Computed values

| formula | case | functional | remark | mean initial-state O 1s core-level shift (CLS) in binding energy vs. the same atoms without the defect [eV] |
|---|---|---|---|---|
| a-In–Ga–Zn–O with cation ratio In:Ga:Zn = 2:1:3 | 12 non-hydroxyl O atoms (those within 4 Å of the defect) at interstitial H (charge +1; as a hydroxyl; nearest metals Zn at 2.4 Å, In at 2.7 Å, In at 2.7 Å, Zn at 2.9 Å and Zn at 3.0 Å) | r2SCAN meta-GGA | not checked against measurements; a learned potential made the glass; without the cell's charged background, about 0.2 eV higher per unit of positive charge | 0.22 |
| amorphous GaZnO_x (Ga/Zn = 1/1) | 14 O atoms (those within 4 Å of the defect) at an O vacancy holding two H (charge 0; as two H on metals; the missing O was bonded to 1 Ga and 2 Zn; nearest metals Ga at 1.8 Å, Zn at 2.0 Å, Zn at 2.1 Å, Zn at 2.8 Å and Zn at 3.7 Å) | r2SCAN meta-GGA | not checked against measurements; a learned potential made the glass | 0.15 |
| am-In₂O₃ | 13 O atoms (those within 4 Å of the defect) at interstitial H (charge -1; as H on metal; nearest metals In at 1.9 Å, In at 2.0 Å, In at 2.9 Å, In at 3.3 Å and In at 3.4 Å) | r2SCAN meta-GGA | not checked against measurements; a learned potential made the glass; the structure isn't a minimum in HSE06; usually not the lowest form at this charge; without the cell's charged background, about 0.2 eV higher per unit of positive charge | -0.22 |